Al3B2As5 (I-4m2), (100) slab, slab thickness = 7.4 Å; TASK; calculated smallest direct gap: 1.275 eV
CaNbIr2Al (I-4m2); LDA; density of states within about 0.4 eV of the Fermi level: 0.734 states/eV per atom
Ti4SiC2Sb (P-6m2), neutral Ti antisite on the Sb site, calculated in a cell of 32 atoms; HSE06; density of states within about 0.4 eV of the Fermi level: 0.390 states/eV per atom
La2NBi (P4/nmm), (100) slab, slab thickness = 7.2 Å; BEEF-vdW (remark: doubtful: it includes the strain energy of another functional's geometry); surface energy: 0.87 J/m2
Sc4Pt2AgCu (R-3m), neutral Sc-on-Pt antisite, 32-atom cell, from the pure elements; r2SCAN; defect formation energy: 3.65 eV
Li2TlAsI6, (11-20) surface slab, about 11 Å thick, orientation given in the ordered crystal's axes, with bromine in place of the outermost iodine; HSE12 (remark: doubtful: a label or description may not fit the structure that was computed); ionization energy: 6.70 eV
Pt4CuSn (C2/m), (100) slab, slab thickness = 6.6 Å; r2SCAN; surface energy: 1.47 J/m2
ScIBr (P2_1/m), ultrathin sheet, 2 ML; mBEEF; work function: 3.39 eV
PdAg2 (I4/mmm), (001) slab, slab thickness = 11.8 Å; PET-OMAD-S (machine-learned potential); surface energy: 1.14 J/m2
L12 Pd3Cu, Co dopant on a Cu site, substituted fraction x = 1/8; PBEsol; largest spin moment on one atom: 2.080 μB
ZrNCl, C substituting for N in a sheet, 1 in 8; HSE06; work function: 7.04 eV
MgRh2PdB (P2/m), Au dopant on a Pd site, substituted fraction x = 1/6; HSE06; density of states within about 0.4 eV of the Fermi level: 0.573 states/eV per atom
Hf2NiC (Cmcm), (110) slab, slab thickness = 16.4 Å; HISS; work function: 3.38 eV
ZrTiN2 (C2); HSE06; density of states within about 0.4 eV of the Fermi level: 0.316 states/eV per atom
CaMg2Cu4, (100) surface slab, about 8 Å thick, orientation given in the ordered crystal's axes, with gold in place of the outermost copper; vdW-DF3-opt1; work function: 4.36 eV
HfIrCu4 (F-43m), neutral Cu-site vacancy, calculated in a cell of 24 atoms; HSE06; density of states within about 0.4 eV of the Fermi level: 0.495 states/eV per atom
BaCuCoF6 (C2), (100) surface, 5.6 Å film; HISS; largest spin moment on one atom: 2.638 μB
Y4Rh3Bi8 (P-4m2), neutral Rh antisite on the Bi site (site 3 of 4), calculated in a cell of 30 atoms; HSE06; density of states within about 0.4 eV of the Fermi level: 0.570 states/eV per atom
LuPd2Si2 (I4/mmm), Au substituting for Pd, 1 in 10; HSE06; density of states within about 0.4 eV of the Fermi level: 0.348 states/eV per atom
CrPdAs (Pnma), (010) surface, 7.5 Å film; PBEsol+DMFT; largest lasting moment of a d shell in the paramagnet: 4.252 μB; largest instantaneous moment of a d shell: 4.353 μB
Bi2Ge3O9 (P6_3/m), Mn dopant on a Bi site, substituted fraction x = 1/4; r²SCAN+rVV10; calculated widest gap near the Fermi level: 2.076 eV; calculated gap between filled and empty levels: 2.076 eV
Zn2Al3 (P-3m1), (10-10) slab, slab thickness = 9.7 Å; PBEsol; work function: 4.14 eV
YAgAl (P-6m2); rev-vdW-DF2; density of states within about 0.4 eV of the Fermi level: 0.631 states/eV per atom
MoPd7 (I4/mmm), (100) slab, slab thickness = 7.8 Å; PBEsol; calculated band gap: 0.00 eV